Calculated properties

crystal, symmetry, system, theory, remark, CBM effective mass [m_e], experimental value
monoclinic C3H6S, #14, 1.5 GPa, mTASK, -, 6.83, -
monoclinic Si2C3, #12, "+2% [100] uniaxial strain, lateral dimensions fixed", GFN1-xTB (tight binding), -, 1.28, -
CS2, Pbcn, -, DFT-r2SCAN, doubtful, 1.64, -
tetragonal Ag2Bi2O2SSe, #99, -, rev-vdW-DF2, -, 0.20, -
trigonal Li2Ta2SeTe3, #156, -, DFT-HSE06, -, 0.41, -
ZnAl2SnN4, Pm, -, SOGGA11, -, 0.20, -
rhombohedral ZrTeFI, #160, same cell size and shape as ZrTeHI, r2SCAN+D3(BJ), -, 0.49, -
orthorhombic YAuOS, #67, -, DFT-r2SCAN, -, 1.49, -
trigonal mercury(II) selenide (HgSe), #154, -, DFT-r2SCAN, doubtful: two programs disagree under PBEsol, 0.61, HgSe (F-43m): electron mass = 0.03 m_e (density-of-states)
rhombohedral copper gallium titanium sulfide CuGaTi2S6, #146, -, DFT-r2SCAN, -, 0.72, -
orthorhombic Cd4Zn4Se7Te, #25, -, DFT-PBEsol, -, 0.06, -
monoclinic strontium tungsten selenide SrW2Se6, #12, -, DFT (LDA), doubtful, 0.34, -
rhombohedral potassium copper phosphide K5CuP2, #166, -, DFT-HSE06, -, 0.25, -
CaPb2Te3, Immm, -, DFT-HSE06, -, 0.17, -
Ga2S3, I41md, -, mBJ, -, 0.42, -
orthorhombic ZnGeN2, Pna21, -1% uniaxial strain along [001], mBJ, -, 0.25, -
trigonal Cd2Mg6S5Te3, #156, "(0001) biaxial strain, ε = +0.5%", DFT-HSE06, -, 0.28, -
triclinic C6H2B2Cl2O4, #2, 2 GPa, r2SCAN+D3(BJ)-ATM, -, 1.58, -
yttrium triiodide (YI3), -, two-dimensional (2D) nanosheet, EV93, -, 0.64, -
orthorhombic Hf4O4TeS3, #38, -, rev-vdW-DF2, doubtful, 0.38, -
chalcopyrite CuGaTe2, I-42d, -1.5% uniaxial strain along [100], DFT-PBEsol, -, 0.04, -
monoclinic lanthanum molybdenum nitride LaMoN3, #11, -, DFT-PBEsol, -, 0.86, -
YCO, C2/m, -, DFT-r2SCAN, -, 0.80, -
triclinic Ag2CdZn3Ga2S8, #1, 2 GPa, DFT (LDA), -, 0.15, -
monoclinic Sn2HfS4Se2, #12, -, HSE06+D3(BJ), -, 0.83, -
tetragonal lanthanum gold sulfide La5AuS8, #82, -, DFT-PBEsol, -, 0.78, -
Na4HgP2, R-3m, +1.5% uniaxial strain along [0001], DFT (LDA), -, 0.20, -
C2H10N2O5, P21212, at 2 GPa, LAK, -, 1.55, -
tetragonal Cs2SnF2I4, #139, -, DFT-PBEsol, -, 0.56, -
InGaS3, Cmc21, +2.4% biaxial strain in the (010) plane, r2SCAN+rVV10, -, 0.21, -
monoclinic C6H3Cl3, #15, 3 GPa, HSEsol, -, 2.38, -
monoclinic AgGaSe2O8, #12, +3.6% axial strain in the [001] direction, DFT-HSE06, -, 0.43, -